According to r2SCAN+rVV10, the AbA BcB AbA BaB AbA polytype of 5-layer MoS$_2$ (anion positions in capital letters, lowest atomic plane first) (remark: not checked against measurements) has a mean electrostatic potential at layer 5's atoms minus layer 4's (from the bottom) of -7.4 mV and an electron transfer upward from layer 4 to layer 5 of 0.07 ×10¹² cm⁻².